Calculated properties

r2SCAN+rVV10 run on Ba3Hg2Sb4 [C2/m] finished: plasmonic quality factor −ε_1/ε_2 at 633 nm = 0.00, reflectance at 633 nm = 44 %, visible light transmittance of a film 10 nm thick = 26 %, absolute reflectance anisotropy between polarizations at 633 nm = 9 points